IrPt (100) (P4/nmm), 8.2 Å slab
functional: r2SCAN meta-GGA
vacuum work function: 5.21 eV